DFT results

| Compound | Symmetry | Theory | Remark | Bulk over shear modulus | Longitudinal sound speed [km/s] | Transverse sound speed [km/s] | Mean sound speed [km/s] | Debye temperature [K] | Minimum lattice thermal conductivity [W/(m K)] |
|---|---|---|---|---|---|---|---|---|---|
| orthorhombic calcium metavanadate | C222 | DFT (r2SCAN) | - | 2.49 | 4.98 | 2.55 | 2.85 | 356 | 0.98 |
| orthorhombic La<sub>3</sub>GeP | Pmmn | r2SCAN+rVV10 | metallic, and in good metals electrons carry most of the heat | 2.18 | 4.06 | 2.16 | 2.42 | 233 | 0.49 |
| monoclinic Sr<sub>2</sub>HgO<sub>2</sub>Br<sub>2</sub> | C2/m | DFT (r2SCAN) | - | 2.87 | 3.36 | 1.64 | 1.84 | 191 | 0.45 |
| Pd4Au4Bi | I4/mmm | DFT (r2SCAN) | metallic, and in good metals electrons carry most of the heat | 5.33 | 3.49 | 1.35 | 1.53 | 177 | 0.52 |
| rhombohedral MnFe<sub>3</sub>Co<sub>8</sub>Ga<sub>4</sub> | R-3m | DFT (r2SCAN) | metallic, and in good metals electrons carry most of the heat | 1.91 | 6.17 | 3.43 | 3.82 | 505 | 1.4 |
| orthorhombic ZrNi<sub>5</sub>B<sub>2</sub> | Immm | DFT (r2SCAN) | metallic, and in good metals electrons carry most of the heat | 2.07 | 6.96 | 3.77 | 4.21 | 574 | 1.7 |
| orthorhombic Hf<sub>3</sub>GaC | Cmcm | DFT (r2SCAN) | metallic, and in good metals electrons carry most of the heat | 1.42 | 5.02 | 3.03 | 3.35 | 388 | 0.93 |
| tetragonal Sc<sub>2</sub>ZrAgN | P4/mmm | DFT (r2SCAN) | metallic, and in good metals electrons carry most of the heat | 1.67 | 6.31 | 3.64 | 4.04 | 464 | 1.1 |
| trigonal Ca<sub>2</sub>Bi<sub>2</sub>Se<sub>5</sub> | P-3m1 | r2SCAN+rVV10 | - | 1.59 | 3.45 | 2.02 | 2.24 | 220 | 0.45 |
| orthorhombic CaYCr<sub>2</sub>O<sub>8</sub> | F222 | r2SCAN+U | - | 2.66 | 6.67 | 3.34 | 3.75 | 471 | 1.3 |
| tetragonal Nb<sub>5</sub>Ir<sub>4</sub>Pt | P4/mmm | DFT (r2SCAN) | metallic, and in good metals electrons carry most of the heat | 2.41 | 5.29 | 2.73 | 3.06 | 362 | 0.95 |
| hexagonal Ag<sub>2</sub>Nb<sub>2</sub>(P<sub>2</sub>O<sub>7</sub>)<sub>3</sub> | P6<sub>3</sub>/m | DFT (r2SCAN) | - | 1.31 | 4.23 | 2.60 | 2.87 | 349 | 0.87 |
| tetragonal YGe<sub>2</sub>NbO<sub>8</sub> | I-4m2 | DFT (r2SCAN) | - | 2.34 | 7.68 | 4.00 | 4.48 | 584 | 1.7 |
| monoclinic La<sub>2</sub>RhZn | P2<sub>1</sub>/m | DFT (r2SCAN) | metallic, and in good metals electrons carry most of the heat | 3.69 | 3.21 | 1.43 | 1.61 | 162 | 0.39 |
| orthorhombic ZrGeSeS<sub>3</sub> | Cmc2<sub>1</sub> | r2SCAN+rVV10 | - | 1.50 | 3.81 | 2.26 | 2.50 | 264 | 0.58 |
| monoclinic Ta<sub>4</sub>Nb<sub>3</sub>Au<sub>2</sub> | C2/m | DFT (r2SCAN) | metallic, and in good metals electrons carry most of the heat | 3.09 | 4.40 | 2.09 | 2.36 | 269 | 0.70 |